PBEsol predicts that Mg2CdO3 in P-3m1 (under biaxial strain of -0.8% in the (10-10) plane) has an average volume per atom of 10.5 A^3/atom. SevenNet-0 (machine-learned potential) predicts that La2O in P4/mmm has an average volume per atom of 24.0 A^3/atom.